1. CdHgZnTe₃ (Imm2), (010) slab, 6.9 Å film: PET-MAD-S 1.6 (machine-learned potential) surface energy 0.30 J/m²
2. MnFeTe2 (P-3m1), (10-10) surface, 14.4 Å film: DFT-PBE surface energy 0.55 J/m²
3. WMoSi4 (P4/mmm), (101) surface, 11.9 Å film: DFT-PBEsol surface energy 2.49 J/m²
4. PbCdSSe (R3m), (11-20) surface, 6.2 Å film: DFT-PBE surface energy 0.24 J/m²